First-principles data

clean TiN (100) facet, reaction [C4H9S]* + Mo(NMe2)4 → NMe2* + [C4H9S]Mo(NMe2)3 (Mo(NMe2)4 = tetrakis(dimethylamido)molybdenum) at a full inhibitor layer of butanethiol (bound by BuSH → C4H9S* + ½ H2; 5.6 per nm²), in-plane cell area 1.78 nm² | rev-vdW-DF2//r2SCAN+rVV10 (remark: not checked against measurements; from a constrained structure, not a true saddle; its electronic state is in doubt; the reference layer relaxed to a lower form) | transition-state energy relative to the separated reactants 7.05 eV | reaction barrier from the adsorbed state 7.61 eV
non-crystalline SiO$_{2}$ with 4.1 surface OH groups per square nanometer, reaction O-[C3H9Si]* + Mo(NtBu)2(NMe2)2 → O-Mo(NtBu)2(NMe2)* + [C3H9Si]NMe2 (Mo(NtBu)2(NMe2)2 = bis(tert-butylimido)bis(dimethylamido)molybdenum) at a full inhibitor layer of (dimethylamino)trimethylsilane (bound by SiMe3(NMe2) + H* → SiC3H9* + C2H7N; 2.8 per nm²), in-plane cell area 1.45 nm² | rev-vdW-DF2//r2SCAN+rVV10 (remark: not checked against measurements; from a constrained structure, not a true saddle; one patch of a glass that a learned potential made; the slab has a lower form) | transition-state energy relative to the separated reactants 1.96 eV | reaction barrier from the adsorbed state 2.50 eV
Cu$_{2}$O(100) surface bearing 5.6 bridging OH groups per nm², representing the native oxide of copper, reaction O-[C4H12NSi]* + Ru(EtCp)2 → O-Ru(EtCp)* + [C4H12NSi]EtCp (Ru(EtCp)2 = bis(ethylcyclopentadienyl)ruthenium) at a full inhibitor layer of bis(dimethylamino)dimethylsilane (bound by SiMe2(NMe2)2 + H* → SiC4H12N* + C2H7N; 1.4 per nm²), less one molecule per cell,, in-plane cell area 1.43 nm² | HSE06-D3(BJ)//r2SCAN+rVV10 (remark: not checked against measurements; from a constrained structure, not a true saddle) | transition-state energy relative to the separated reactants 3.79 eV | reaction barrier from the adsorbed state 5.23 eV
NH$_{2}$/NH-terminated amorphous Si$_{3}$N$_{4}$ (4.3 NH$_{2}$/nm², 4.3 NH/nm²), reaction RuO4 → RuO4* (in which the surface's Si-N bond parts) at a full inhibitor layer of pivalic acid (bound by tBuCOOH + NH2* → C5H9O2* + NH3; 3.4 per nm²), less one molecule per cell,, in-plane cell area 1.16 nm² | optB88-vdW//r2SCAN+rVV10 (remark: not checked against measurements; from a constrained structure, not a true saddle; its edge-sharing tetrahedra may be unusually reactive; one patch of a glass that a learned potential made; the slab has a lower form) | transition-state energy relative to the separated reactants 5.72 eV | reaction barrier from the adsorbed state 6.54 eV | change in transition-state energy due to the inhibitor (inhibited − uninhibited, most favorable site on each) 5.53 eV
non-crystalline HfO$_{2}$ with 6.7 surface OH groups per square nanometer, reaction [C4H9N]H* + HfCp(NMe2)3 → [C4H9N]Hf(C5H5)(NMe2)2* + HNMe2 (HfCp(NMe2)3 = (cyclopentadienyl)tris(dimethylamido)hafnium) at a full inhibitor layer of butylamine (bound by BuNH2 + OH* → C4H10N* + H2O; 4.2 per nm²), in-plane cell area 1.19 nm² | rev-vdW-DF2//r2SCAN+rVV10 (remark: not checked against measurements; a higher saddle may lie on the way; one patch of a glass that a learned potential made) | transition-state energy relative to the separated reactants 2.44 eV | reaction barrier from the adsorbed state 3.19 eV
clean W(110), reaction Mo(PhEt)2 → C16H19Mo* + H* (by C-H scission; Mo(PhEt)2 = bis(ethylbenzene)molybdenum) at a full inhibitor layer of ethanol (bound by EtOH → C2H5O* + ½ H2; 6.7 per nm²), in-plane cell area 1.48 nm² | rev-vdW-DF2//r2SCAN+rVV10 (remark: not checked against measurements; an unconfirmed saddle) | transition-state energy relative to the separated reactants 2.01 eV | reaction barrier from the adsorbed state 2.64 eV | change in transition-state energy due to the inhibitor (inhibited − uninhibited, most favorable site on each) 5.26 eV
clean Ru(0001), reaction Hf(MeCp)2Me(OMe) → C14H19HfO* + H* (by C-H scission; Hf(MeCp)2Me(OMe) = methoxo(methyl)bis(methylcyclopentadienyl)hafnium) at a full inhibitor layer of bis(dimethylamino)dimethylsilane (bound by SiMe2(NMe2)2 → SiC6H17N2* + ½ H2; 1.9 per nm²), in-plane cell area 1.57 nm² | r2SCAN+rVV10 (remark: not checked against measurements; the inhibitors move aside, over an unknown barrier) | transition-state energy relative to the separated reactants 0.84 eV | reaction barrier from the adsorbed state 1.66 eV | change in transition-state energy due to the inhibitor (inhibited − uninhibited, most favorable site on each) 3.16 eV | reaction energy before product desorption, relative to the separated reactants 0.05 eV
bare Mo(110), reaction MoOF4 → MoF4* + O* at a full inhibitor layer of butanethiol (bound by BuSH → C4H9S* + ½ H2; 5.9 per nm²), less one molecule per cell,, 1.54 nm² cell | optB88-vdW//r2SCAN+rVV10 (remark: not checked against measurements; the inhibitors move aside, over an unknown barrier; the top may be a constrained point on the way into the layer) | transition-state energy relative to the separated reactants -1.22 eV | change in transition-state energy due to the inhibitor (inhibited − uninhibited, most favorable site on each) 2.35 eV
non-crystalline Al$_{2}$O$_{3}$ with 7.2 surface OH groups per square nanometer, reaction O-[C3H9Si]* + Ru(EtCp)2 → O-Ru(EtCp)* + [C3H9Si]EtCp (Ru(EtCp)2 = bis(ethylcyclopentadienyl)ruthenium) at a full inhibitor layer of (dimethylamino)trimethylsilane (bound by SiMe3(NMe2) + H* → SiC3H9* + C2H7N; 2.7 per nm²), less one molecule per cell,, in-plane cell area 1.11 nm² | HSE06-D3(BJ)//r2SCAN+rVV10 (remark: not checked against measurements; one patch of a glass that a learned potential made; the slab has a lower form) | transition-state energy relative to the separated reactants 2.83 eV | reaction barrier from the adsorbed state 3.88 eV | reaction energy before product desorption, relative to the separated reactants 2.65 eV | reaction energy from the separated reactants to the separated products 3.63 eV
wurtzite CoO(0001) with 5.7 bridging OH per nm² (a model of cobalt's native oxide), reaction [C5H7O2]* + Ru(tmm)(CO)3 → [C5H7O2]Ru(tmm)(CO)2* + CO (Ru(tmm)(CO)3 = tricarbonyl(trimethylenemethane)ruthenium) at a full inhibitor layer of acetylacetone (enol) (bound by Hacac + OH* → C5H7O2* + H2O; 2.8 per nm²), 1.40 nm² cell | r2SCAN+rVV10 (remark: not checked against measurements; from a constrained structure, not a true saddle; other bonds change too) | transition-state energy relative to the separated reactants 4.00 eV | reaction barrier from the adsorbed state 4.60 eV
non-crystalline TiO$_{2}$ with 4.1 surface OH groups per square nanometer, reaction Ru(tmm)(CO)3 → Ru(tmm)(CO)2* + CO (Ru(tmm)(CO)3 = tricarbonyl(trimethylenemethane)ruthenium) at a full inhibitor layer of (dimethylamino)trimethylsilane (bound by SiMe3(NMe2) + H* → SiC3H9* + C2H7N; 3.4 per nm²), less one molecule per cell,, in-plane cell area 1.46 nm² | optB88-vdW//r2SCAN+rVV10 (remark: not checked against measurements; one patch of a glass that a learned potential made) | transition-state energy relative to the separated reactants 0.87 eV | reaction barrier from the adsorbed state 1.63 eV | change in transition-state energy due to the inhibitor (inhibited − uninhibited, most favorable site on each) 0.14 eV | reaction energy before product desorption, relative to the separated reactants 0.42 eV | reaction energy from the separated reactants to the separated products 0.71 eV
Si$_{30}$C$_{10}$O$_{55}$H$_{30}$ supercell representing OSG (SiCOH) with 1 terminal methyl per 3 Si, reaction Si-CH3 + H2 → Si-H + CH4 of one molecule with one Si-CH3 bond, one site picked for a low-lying TS, d(Si–C) = 1.83 Å, attacked Si bound to 3 O + 1 C, leaving C to 3 H + 1 Si, ∠Si–C–X = 107°, 112°, 113° | PBE0-D3(BJ) on r2SCAN+rVV10 geometries (remark: barely checked against measurements; the glass is a bond-switching model; other bonds change too; probably about 0.2 eV too low, to judge by coupled cluster on molecules) | reaction barrier measured from the free molecule and the empty glass 2.85 eV | transition-state energy above the molecule's lowest state beside the bond 2.96 eV
clean Cu(111), reaction [C5H4N]* + HfI4 → I* + [C5H4N]HfI3* at a full inhibitor layer of pyridine (bound by pyridine → C5H4N* + ½ H2; 4.7 per nm²), in-plane cell area 1.48 nm² | rev-vdW-DF2//r2SCAN+rVV10 (remark: not checked against measurements; a higher saddle may lie on the way; from a constrained structure, not a true saddle) | transition-state energy relative to the separated reactants 2.16 eV | reaction barrier from the adsorbed state 2.73 eV